Computed values

At the DFT-HSE06 level, Mg2SiSe4 (I-42m) shows a theoretical band gap of 3.69 eV.
According to DFT-HSE06, tetragonal TiS (I41md, no. 109) (remark: without LO-TO splitting) has a highest phonon wavenumber at q = 0 (without LO–TO splitting) of 399 cm-1.
At the DFT-r2SCAN level, tetragonal BaRhAl4Si2 (P4/mmm, no. 123) shows a ρ of 4.404 g/cm³, an avg. NN distance rNN of 2.611 angstrom, an a-axis length of 4.288 angstrom, a c of 8.292 angstrom and a ⟨dNN⟩ (Ba site, 16-fold coordination) of 3.395 angstrom.
According to PET-OMAD-S+D3(BJ) (machine-learned potential), monoclinic HfZrTiS6 (Cm, no. 8) (+1.2% uniaxial strain along [010]) (remark: without LO-TO splitting) has a highest phonon wavenumber at q = 0 (without LO–TO splitting) of 352 cm-1.
According to BEEF-vdW, cubic RbNa2Bi (Fm-3m, no. 225) has a ΔHf of -0.35 eV/atom.
At the DFT-r2SCAN level, tetragonal Zr3C2N (I4/mmm, no. 139) shows an a-axis length of 3.302 angstrom, a c of 14.02 angstrom, a ρ of 6.773 g/cm³ and an avg. NN distance rNN of 2.325 angstrom.
At the DFT (LDA) level, orthorhombic Zr4C3N (Cmmm, no. 65) shows a ΔHf of -1.28 eV/atom.
At the DFT-HSE06 level, orthorhombic PdIn (Pnma, no. 62) (remark: without LO-TO splitting) shows a highest phonon wavenumber at q = 0 (without LO–TO splitting) of 184 cm-1.
At the DFT-r2SCAN level, rhombohedral YNiSi2 (R-3m, no. 166) shows a V/N of 16.4 Å³ per atom.
At the DFT-HSE06 level, orthorhombic LaNi3Zn2 (Cmmm, no. 65) shows a ΔHf of -0.32 eV/atom.
At the r2SCAN+rVV10 level, monoclinic CaGe4O9 (C2, no. 5) shows a V/N of 12.0 Å³ per atom.
According to DFT-HSE06, orthorhombic LaLuZrGa2 (F222, no. 22) has a N(E) within ~0.4 eV of EF of 0.787 states/eV per atom and a ΔH_mix relative to LaLu2Ga2 (I4/mmm) and LaZr2Ga2 (I4/mmm) of 48.73 meV atom⁻¹.
According to DFT-HSE06, tetragonal MoPd4 (I4/m, no. 87) (+1% biaxial strain in the (001) plane) has a N(E) within ~0.2 eV of EF of 0.622 states/eV per atom, an elastic strain energy of 1.725 meV atom⁻¹ and an average of the two in-plane principal stresses (tension taken as positive) of 1.883 GPa.
At the AM05 level, trigonal Ru3PtNi2 (P3m1, no. 156) shows a V/N of 12.8 Å³ per atom.
According to DFT-r2SCAN, orthorhombic MoRhAg (Imm2, no. 44) has a V/N of 15.2 Å³ per atom.
According to DFT-PBEsol, MgCu2SiSe4 (Pmn21) (-2.4% uniaxial strain along [010]) has an elastic strain energy of 2.524 meV atom⁻¹ and a longitudinal stress in uniaxial tension (+) or compression (−) of -1.542 GPa.
At the PET-OMAD-S (machine-learned potential) level, rhombohedral CdAl4P4Se (R3m, no. 160) shows an elastic modulus C44 of 32.93 GPa, a ν (Hill average) of 0.289, a longitudinal sound velocity vl (polycrystalline) of 6.229 km/s, a S-wave velocity of the polycrystalline material of 3.392 km/s and a ΘD (elastic) of 404.1 K.
According to MS-B86bl, tetragonal W2IrCo (I4/mmm, no. 139) has a N(E) within ~0.2 eV of EF of 0.467 states/eV per atom and a mean Fermi speed of 6.761 10⁵ m/s.
According to DFT-PBEsol, rhombohedral RbN3 (R-3m, no. 166) has an elastic modulus C33 of 39.15 GPa, an elastic modulus C44 of 2.55 GPa, a ν (Hill average) of 0.385, a longitudinal sound velocity vl (polycrystalline) of 3.071 km/s and a ΘD (elastic) of 157.1 K.
According to DFT-r2SCAN, tetragonal Sc2Pd2PBiO2 (P4mm, no. 99) has a V/N of 17.0 Å³ per atom.
At the DFT-PBEsol level, tetragonal Fe6InSi (P4/mmm, no. 123) (remark: without LO-TO splitting) shows a highest phonon wavenumber at q = 0 (without LO–TO splitting) of 346 cm-1.
At the r2SCAN+D3(BJ) level, orthorhombic SiTe (Cmc21, no. 36) (-2% biaxial strain in the (010) plane) shows a maximum distance from Si to its first-shell neighbors of 2.518 angstrom and an out-of-plane strain ε⊥ for the (010) orientation of 1.789 %.
According to DFT-PBEsol, Li2Ca2BrCl5 (P1) has a mean high-frequency relative permittivity of 3.042 and a polarization-averaged long-wavelength refractive index of 1.744.
According to DFT-r2SCAN, Ag2GaTlO4 (P-3m1) has a ΔHf of -0.93 eV/atom.
According to DFT-HSE06, monoclinic MgGaScSe2Te2 (C2, no. 5) has a theoretical band gap of 1.67 eV.
At the DFT-r2SCAN level, Ag2InSnSb2 (R3m) (-2.25% uniaxial strain along [0001]) (remark: without LO-TO splitting) shows a highest phonon wavenumber at q = 0 (without LO–TO splitting) of 142 cm-1.
At the HSE12 level, hexagonal KCuSe (P63/mmc, no. 194) shows a theoretical band gap of 1.69 eV.
According to DFT-PBEsol, hexagonal CoCN2 (P63/mmc, no. 194) has a lowest Γ-point phonon frequency excluding acoustic modes (imaginary reported as negative) of 78.23 cm-1.
At the DFT-r2SCAN level, tetragonal Ba2CoAuN (P4/mmm, no. 123) (at 4.5 GPa) (remark: without LO-TO splitting) shows a highest phonon wavenumber at q = 0 (without LO–TO splitting) of 832 cm-1.
According to rVV10, monoclinic Mo3S3Se2Te (Cm, no. 8) (-0.75% biaxial strain in the (001) plane) has a lowest Γ-point phonon frequency excluding acoustic modes (imaginary reported as negative) of 92.06 cm-1.
According to DFT-PBEsol, AgCuF6 (P312) has a G_VRH of 32.50 GPa, an E_Hill of 84.22 GPa, an elastic modulus C11 of 93.64 GPa, an elastic modulus C12 of 43.19 GPa, an elastic modulus C13 of 58.37 GPa and an elastic modulus C33 of 125.5 GPa.
At the DFT-HSE06 level, BaPdSe2O6 (C2/c) shows a theoretical Eg^dir of 3.697 eV.